Computed values

vdW-DF-cx run on Ba3Zn2P4 in C2/m, In incorporated on the Zn sublattice (InZn), substitution level 1/8 (remark: doubtful) finished: net spin moment of the cell = 0.339 μB, largest spin moment on one atom = 0.033 μB
BLYP run on lanthanum(III) tungstate in C2/c, Cu incorporated on the W sublattice (CuW) (4-fold site), substitution level 1/6 finished: net spin moment of the cell = 1 μB, largest spin moment on one atom = 0.524 μB
r2SCAN run on Be8PO7 in Cm, far pair (remark: doubtful) finished: net spin moment of the cell = 0.000 μB, largest spin moment on one atom = 0.273 μB
r2SCAN run on GaAl5P4As2 in P3m1, neutral antisite Ga on the P sublattice (GaP) (site 1 of 4), 36-atom supercell (remark: doubtful: the moment doesn't fit the electron count, so bands are partly filled on this k-mesh) finished: net spin moment of the cell = 1.75 μB, largest spin moment on one atom = 0.301 μB
BEEF-vdW run on CoI3 in C2/m, Te substituting for I (site 1 of 2), 1 in 24 finished: net spin moment of the cell = 1.001 μB, largest spin moment on one atom = 0.295 μB
PBEsol run on CaCoOS in Cmc21, neutral H interstitial defect (H_i), 32-atom supercell (remark: doubtful: the moment doesn't fit the electron count, so bands are partly filled on this k-mesh) finished: net spin moment of the cell = 0.798 μB, largest spin moment on one atom = 1.801 μB
LDA run on Na3Mn2SbO6 in C2/m, Pb substituting for Mn, 1 in 6 finished: net spin moment of the cell = 5 μB, largest spin moment on one atom = 4.732 μB
SCAN+rVV10 run on Ag3CuF8 in R-3m, Au incorporated on the Cu sublattice (AuCu), substitution level 1/4 (remark: doubtful: the run may have ended in a false, metastable or unconverged electronic or spin state) finished: net spin moment of the cell = 0.000 μB, largest spin moment on one atom = 0.000 μB
DD-r2SCANH run on BeZnS2 in I-42d, Cu incorporated on the Zn sublattice (CuZn), substitution level 1/8 (remark: doubtful) finished: net spin moment of the cell = 0.999 μB
PBEsol run on Cd4ZnSe2Te3 in C2, Sb incorporated on the Te sublattice (SbTe) (site 3 of 3), substitution level 1/9 (remark: doubtful) finished: net spin moment of the cell = 0.199 μB, largest spin moment on one atom = 0.032 μB
PBEsol run on ScOF in Fddd, neutral F vacancy, 48-atom cell finished: net spin moment of the cell = 1 μB, largest spin moment on one atom = 0.110 μB
PBEsol run on La2NiGaO6 in C2/m, neutral O vacancy (site 1 of 2), 40-atom cell (remark: doubtful) finished: net spin moment of the cell = 4 μB
BLYP run on ScVP2O8 in C2/m, neutral O vacancy (Vac_O) (site 2 of 3), 36-atom supercell finished: net spin moment of the cell = 6 μB, largest spin moment on one atom = 1.851 μB
LDA run on Rb2Ag2GeS4 in C2/c, As incorporated on the S sublattice (AsS) (site 2 of 2), substitution level 1/16 finished: net spin moment of the cell = 1 μB, largest spin moment on one atom = 0.564 μB
r2SCAN run on magnesium orthosilicate in Cmc21, Au incorporated on the Si sublattice (AuSi), substitution level 1/10 (remark: doubtful: the cell isn't fully relaxed) finished: net spin moment of the cell = 1 μB, largest spin moment on one atom = 0.403 μB
LDA run on GaBPSb in P3m1, neutral Sb vacancy, 36-atom cell (remark: doubtful: the moment doesn't fit the electron count, so bands are partly filled on this k-mesh) finished: net spin moment of the cell = 0.501 μB, largest spin moment on one atom = 0.022 μB
PBEsol run on chalcopyrite zinc silicon phosphide, Sb incorporated on the Zn sublattice (SbZn), substitution level 1/10 (remark: doubtful) finished: net spin moment of the cell = 0.216 μB, largest spin moment on one atom = 0.021 μB
r2SCAN run on MnHfF6 in Fm-3m, neutral Hf self-interstitial (Hf_i), 32-atom supercell finished: net spin moment of the cell = 24 μB, largest spin moment on one atom = 4.413 μB
PBEsol run on ordered HgS0.5Te0.5 in I-42d, neutral antisite Te on the Hg sublattice (TeHg), 32-atom supercell (remark: doubtful: the moment doesn't fit the electron count, so bands are partly filled on this k-mesh) finished: net spin moment of the cell = 0.656 μB, largest spin moment on one atom = 0.172 μB
r2SCAN run on BaCo2F6 in P-31m, Mn substituting for Co, 1 in 6 finished: net spin moment of the cell = 20 μB, largest spin moment on one atom = 4.430 μB
WC run on delafossite silver aluminum oxide in R-3m, Cu incorporated on the Al sublattice (CuAl), substitution level 1/7 finished: net spin moment of the cell = 2 μB, largest spin moment on one atom = 0.855 μB
LDA run on chalcopyrite AgAlSe2 in I-42d, Sb substituting for Se, 1 in 16 finished: net spin moment of the cell = 0.999 μB, largest spin moment on one atom = 0.535 μB
r2SCAN+D3(BJ) run on Ag2HfCl6, neutral Ag vacancy (VAg) in a sheet, 36-atom supercell finished: net spin moment of the cell = 1 μB, largest spin moment on one atom = 0.101 μB
r2SCAN run on ZrTiGe2O8 in P2, Al incorporated on the Ge sublattice (AlGe) (site 1 of 2), substitution level 1/4 finished: net spin moment of the cell = 1 μB, largest spin moment on one atom = 0.118 μB
TM run on Bi2Se3 in R-3c, Ti substituting for Bi, 1 in 12 finished: net spin moment of the cell = 1 μB, largest spin moment on one atom = 0.788 μB
r2SCAN+rVV10 run on Y8CGe3Te4 in R-3m, neutral Y self-interstitial (Y_i), 32-atom supercell (remark: doubtful: the moment doesn't fit the electron count, so bands are partly filled on this k-mesh) finished: net spin moment of the cell = 1.222 μB, largest spin moment on one atom = 0.183 μB
r2SCAN run on orthorhombic CaZrO3 in Pnma, Sr substituting for Zr, 1 in 8 finished: net spin moment of the cell = 2 μB, largest spin moment on one atom = 0.564 μB
PBEsol run on monoclinic wolframite scandium niobate, Fe incorporated on the Nb sublattice (FeNb), substitution level 1/4 finished: net spin moment of the cell = 3 μB, largest spin moment on one atom = 2.088 μB
r2SCAN run on Cs2MnZnF6 in Fm-3m, In incorporated on the Zn sublattice (InZn), substitution level 1/4 (remark: doubtful) finished: net spin moment of the cell = 19 μB
AM05 run on cadmium diarsenide in I4122, Ru incorporated on the Cd sublattice (RuCd), substitution level 1/8 finished: net spin moment of the cell = 1.927 μB, largest spin moment on one atom = 1.177 μB
HSE06 run on Ga3Al5N7P in P3m1, Si incorporated on the Al sublattice (SiAl) (site 2 of 5), substitution level 1/15 (remark: doubtful) finished: net spin moment of the cell = 0.333 μB, largest spin moment on one atom = 0.018 μB
vdW-DF2 run on delafossite copper(I) aluminate in R-3m, Ag incorporated on the Al sublattice (AgAl), substitution level 1/16 finished: net spin moment of the cell = 2 μB, largest spin moment on one atom = 0.627 μB